DFT results

With HSE06+D3, we obtain for CsSb₂S₄ in P1̄, triclinic a net magnetic moment μ of 0.00 μB/atom.
With r2SCAN, we obtain for ZrNi4P2 in P42/mnm a net magnetic moment μ of 0.00 μB/atom.
With r2SCAN, we obtain for Al₂SnO₅ in Pnnm, orthorhombic a net magnetic moment μ of 0.00 μB/atom.
Calculations on alpha-PbO2-type SnO₂ with r2SCANh yield a net magnetic moment μ of 0.00 μB/atom.
Calculations on CaCuGa₄ in Cmcm, orthorhombic with revTPSS yield a net magnetic moment μ of 0.00 μB/atom.
Calculations on Li₃CrV₄O₈ in C2/m, monoclinic with r2SCAN+U (remark: the magnetic order is undecided) yield a net magnetic moment μ of 0.00 μB/atom.
Calculations on Rb₂B₂Se₇ in C2/c, monoclinic with r2SCAN yield a net magnetic moment μ of 0.00 μB/atom.
Calculations on 6H-Ba₃FeRu₂O₉ with r2SCAN yield a net magnetic moment μ of 0.00 μB/atom.
With r2SCAN, we obtain for Mg₂HgN₂ in I4/mmm, tetragonal a net magnetic moment μ of 0.00 μB/atom.
With r2SCAN, we obtain for TbNiZn11 in C2/m (remark: 4f moments left out) a net magnetic moment μ of 0.00 μB/atom.
With r2SCAN+rVV10, we obtain for ZnTe a net magnetic moment μ of 0.00 μB/atom.
With r2SCAN+rVV10, we obtain for SrCuScTe₃ in Cmcm, orthorhombic a net magnetic moment μ of 0.00 μB/atom.
With r2SCAN, we obtain for Ta₂WRe in Fm3̄m, cubic a net magnetic moment μ of 0.00 μB/atom.
With r2SCAN+rVV10, we obtain for In₅Te₃ in Cmcm, orthorhombic a net magnetic moment μ of 0.00 μB/atom.
Calculations on TlAs in C2/m, monoclinic with r2SCAN yield a net magnetic moment μ of 0.00 μB/atom.
With r2SCAN+rVV10, we obtain for AuBr₂ in P1̄, triclinic a net magnetic moment μ of 0.00 μB/atom.
Calculations on NaAgAs in Imm2, orthorhombic with r2SCAN yield a net magnetic moment μ of 0.00 μB/atom.
Calculations on LiBa₂Pd in P6₃/mmc, hexagonal with vdW-DF3-opt2 yield a net magnetic moment μ of 0.00 μB/atom.
With r2SCAN+rVV10, we obtain for TaVO₅ in Pnma, orthorhombic a net magnetic moment μ of 0.00 μB/atom.
With r2SCAN+rVV10, we obtain for Y₂RuCd in P4/mmm, tetragonal a net magnetic moment μ of 0.00 μB/atom.
With HSE06+D3, we obtain for SnS₂ in P2₁/c, monoclinic a net magnetic moment μ of 0.00 μB/atom.
With r2SCAN, we obtain for Th₂CuC₂ in I4/mmm, tetragonal a net magnetic moment μ of 0.00 μB/atom.
Calculations on La₂Al₂Ge₃ in C2/m, monoclinic with r2SCAN yield a net magnetic moment μ of 0.00 μB/atom.
Calculations on Bi2SbTe3 in P-3m1 with r2SCAN+D4 yield a net magnetic moment μ of 0.00 μB/atom.